Simulation summary

the gas-phase ion-pair formation e⁻ + Si(NMe2)2(NEtMe) → Si(NMe2)(NEtMe)⁺ + NMe2⁻ + e⁻ was studied in PBE0-D3(BJ)//ωB97X-D3(BJ) (remark: not checked against measurements), where its thermochemical onset at 0 K equals 8.84 eV.

the Cu_6 cluster on α-cristobalite SiO$_{2}$(101) (2.4 OSiMe3/nm², 2.4 OH/nm²) (lowest-energy isomer identified, without surface reaction) was studied in HSE06+D3(BJ)//r²SCAN+rVV10 (remark: the same calculation in r2SCAN+rVV10 missed its lab check; an atom lies within the surface; may include a change of the surface itself; includes the cost of raising sunken adatoms to the surface), where its energy gain per atom on clustering of isolated adatoms (positive if clustering is favourable) equals 1.51 eV.

wurtzite-structure AlN containing 25 at.% zinc and 25 at.% hafnium relative to total cations (relaxed lattice parameters and positions (zero stress), one Al$_{24}$Zn$_{12}$Hf$_{12}$N$_{48}$ SQS, no configurational averaging) was studied in r²SCAN (remark: the same calculation in r2SCAN+rVV10 missed its lab check), where its ion-clamped dielectric constant perpendicular to c equals 5.43 and its electronic contribution-only relative permittivity ε$_{∞}$,33, 3 ∥ c equals 5.67.

Within scalar-relativistic r²SCAN, an isolated system of one neutral tantalum atom and one neutral platinum atom (lowest-energy spin-unrestricted solution found) is found to have a difference between the numbers of majority- and minority-spin electrons at 0.45 Å of 3, a difference between the numbers of majority- and minority-spin electrons at 0.5 Å of 1, a difference between the numbers of majority- and minority-spin electrons at 0.6 Å of 1, a difference between the numbers of majority- and minority-spin electrons at 0.7 Å of 1, a difference between the numbers of majority- and minority-spin electrons at 0.8 Å of 3 and a difference between the numbers of majority- and minority-spin electrons at 0.9 Å of 3.